When Ni3Pt13Cu2 (0001) [P-31m, #162] is calculated with RPBE, the RPBE adsorption energy of O is 1.93 eV, the OH adsorption energy (RPBE) is 1.18 eV and the DFT-RPBE adsorption energy of atomic oxygen minus that of OH is 0.75 eV.

When K2Cd3Te4 [C2/c, #15] is calculated with r2SCAN+rVV10, the heat of formation is -0.79 eV/atom.

We ran HSE06 on Bi2TeO6 [P2_12_12_1, #19] and found that its computed bandgap is 3.77 eV.

When the (001) surface of CsLi3Ba3Pt3 [P4/nmm] is calculated with r2SCAN+rVV10, the specific surface energy is 0.13 J/m^2.

When LuNb3O6 [P-62m, #189] is calculated with r2SCAN, the ρ_calc is 7.27 g/cm^3, the energy above the lowest-energy combination of other phases is 5 meV per atom and the atomisation energy per atom is 7.00 eV/atom.

When Ga(NO2)3 [R-3c, #167] is calculated with G0W0 with spin-orbit coupling, the computed bandgap is 7.13 eV.

We ran r2SCAN on MgAl2Si10O24 [P1, #1] and found that its self-trapping energy of the electron polaron is 0.99 eV, its self-trapped electron level depth is 2.84 eV and its depth of the small electron polaron state localised on magnesium is 2.84 eV.

When MgBe2N2 [P-3m1, #164] is calculated with r2SCAN, quasi-harmonic to first order, the average linear CTE at 300 K (r2SCAN) is 8.0 ppm/K, the linear thermal expansivity α averaged from 300 K to 1000 K using the r2SCAN meta-GGA is 11.2 ppm/K, the thermodynamic Gruneisen parameter γ_th at T = 300 K from the r2SCAN meta-GGA is 1.46, the r2SCAN thermal pressure coefficient at 300 K is 4.56 MPa/K, the axial thermal expansivity along a at T = 300 K from r²SCAN is 7.9 ppm/K and the r2SCAN b-axis CTE at 300 K is 7.9 ppm/K.

When ScHf8N11 [Cm, #8] is calculated with r2SCAN, the heat of formation is -1.89 eV/atom.

When Ac3MgIr [Cmcm, #63] is calculated with r2SCAN+rVV10, the heat of formation is -0.35 eV/atom.

We ran r2SCAN on AuGe2 [Cmcm, #63] and found that its ρ_calc is 8.74 g/cm^3, its energy above the lowest-energy combination of other phases is 89 meV per atom, its atomisation energy per atom is 3.64 eV/atom and its N(E_F) is 0.21 per eV per atom.

We ran r2SCAN on LiNi12In28 [Pm-3m, #221] and found that its volume is 19.1 Å³ per atom.

We ran HSE06 on RbLiBa2Th4CO3F12 [Cmmm, #65] and found that its computed bandgap is 4.08 eV.

We ran r2SCAN+rVV10 on SrIn2P2 [P6_3/mmc, #194] and found that its low-frequency dielectric constant is 15.7.

When ZrTi3O8 (101) [C222, #21] is calculated with r2SCAN, the VBM depth below vacuum is 7.19 eV.

When AgHgTeI [Pmma] is calculated with HSE06+D3, the computed smallest direct gap is 1.90 eV and the ρ_calc is 7.43 g/cm^3.